Calculated properties

Formula	Symmetry	Functional	Result
K2Ho2US6	C2/m	r2SCAN+rVV10 shifted to the HSE06 gap	refractive index along c* at a wavelength of 589 nm 2.01; n (λ = 589 nm, E at 3° to a) 2.19; index of refraction at 589 nm along a principal axis tilted 3° from b 2.19
BaAgScSe3	Pnma	r2SCAN+rVV10 shifted to the HSE06 gap	a-axis refractive index at 589 nm 2.88; refractive index nb at 589 nm 2.95; nc(589 nm) 3.07
C12H9NO3S2	P-1	r2SCAN+rVV10 shifted to the HSE06 gap	n (λ = 589 nm, E at 22° to a) 1.60; index of refraction at 589 nm along a principal axis tilted 32° from b 2.20; index of refraction at 589 nm for light polarized 55° from the c-axis 2.37
MnCN2	R-3m	r2SCAN shifted to the HSE06 gap	index of refraction at 589 nm for light polarized perpendicular to the c-axis 1.89; nc(589 nm) 2.78
RbInI4	R3c	r2SCAN+rVV10 shifted to the HSE06 gap	index of refraction at 589 nm for light polarized perpendicular to the c-axis 2.05; nc(589 nm) 2.03
BiInTe3	P2_1/m	r2SCAN shifted to the HSE06 gap + SOC	refractive index n for 589 nm light polarised nearly normal to the b–c plane 3.41; refractive index nb at 589 nm 3.37; index of refraction at 589 nm for light polarized 3° from the c-axis 3.99
AgN3O4	Pbca	r2SCAN shifted to the HSE06 gap	a-axis refractive index at 589 nm 1.61; refractive index nb at 589 nm 2.01; nc(589 nm) 2.10
TlAg2CaCl8	P2/m	r2SCAN+rVV10 shifted to the HSE06 gap	refractive index nb at 589 nm 1.77; index of refraction at 589 nm for light polarized 38° from the c-axis 2.24; n (λ = 589 nm, E at 42° to a) 2.79
HoMoB4	Pbam	r2SCAN shifted to the HSE06 gap	a-axis refractive index at 589 nm 3.71; refractive index nb at 589 nm 4.00; nc(589 nm) 3.83
NaCu2UCl8	P-1	r2SCAN+U shifted to the HSE06 gap	index of refraction at 589 nm for light polarized 49° from the c-axis 1.64; index of refraction at 589 nm along a principal axis tilted 24° from b 1.86; n (λ = 589 nm, E at 32° to a) 2.01
Y2HfO5	C2/c	r2SCAN shifted to the HSE06 gap	refractive index along c* at a wavelength of 589 nm 1.92; a-axis refractive index at 589 nm 1.96; refractive index nb at 589 nm 1.99
Mg3CrBr8	C2/m	r2SCAN+U+rVV10 shifted to the HSE06 gap	index of refraction at 589 nm for light polarized 24° from the c-axis 1.83; index of refraction at 589 nm along a principal axis tilted 15° from b 1.86; n (λ = 589 nm, E at 17° to a) 1.89
Ba3Zr2MoO9	C2/m	r2SCAN+U shifted to the HSE06 gap	index of refraction at 589 nm for light polarized 43° from the c-axis 2.28; refractive index nb at 589 nm 2.32; n (λ = 589 nm, E at 44° to a) 2.32
KInGeO4	P21/m	r2SCAN shifted to the HSE06 gap	refractive index n for 589 nm light polarised almost normal to the a–b plane 1.73; refractive index nb at 589 nm 1.75; n (λ = 589 nm, E at 8° to a) 1.81
BaSbF5	Pbcm	r2SCAN shifted to the HSE06 gap	a-axis refractive index at 589 nm 1.60; refractive index nb at 589 nm 1.60; nc(589 nm) 1.64
ThTeO5	C2/c	r2SCAN shifted to the HSE06 gap	refractive index nb at 589 nm 1.91; nc(589 nm) 1.91; refractive index along a* (λ = 589 nm) 2.00
TlAgBe2F6	C2/c	r2SCAN shifted to the HSE06 gap	a-axis refractive index at 589 nm 1.57; refractive index nb at 589 nm 1.63; nc(589 nm) 1.65
KIn2CrF6	Pnnm	r2SCAN+U shifted to the HSE06 gap	a-axis refractive index at 589 nm 1.78; refractive index nb at 589 nm 1.81; nc(589 nm) 1.82
Ba2CuBr6	P2_1/c	r2SCAN+rVV10 shifted to the HSE06 gap	refractive index nb at 589 nm 1.99; n (λ = 589 nm, E at 17° to a) 2.11; index of refraction at 589 nm for light polarized 17° from the c-axis 2.27
Li2Tl2MgF6	R-3m	r2SCAN shifted to the HSE06 gap	index of refraction at 589 nm for light polarized perpendicular to the c-axis 1.72; nc(589 nm) 1.75
C12H16CdK2N12O16	C2/m	r2SCAN+rVV10 shifted to the HSE06 gap	index of refraction at 589 nm for light polarized 25° from the c-axis 1.47; refractive index nb at 589 nm 1.79; n (λ = 589 nm, E at 33° to a) 1.82
Cs4OCl2	C2/m	r2SCAN+rVV10 shifted to the HSE06 gap	n (λ = 589 nm, E at 46° to a) 1.75; refractive index nb at 589 nm 1.76; index of refraction at 589 nm for light polarized 22° from the c-axis 1.76
C8H15N3O3S	P-1	r2SCAN+rVV10 shifted to the HSE06 gap	index of refraction at 589 nm for light polarized 34° from the c-axis 1.55; n (λ = 589 nm, E at 8° to a) 1.78; index of refraction at 589 nm along a principal axis tilted 28° from b 1.82
Sm2GaSbO7	Imma	r2SCAN shifted to the HSE06 gap	a-axis refractive index at 589 nm 2.03; refractive index nb at 589 nm 2.00; nc(589 nm) 2.01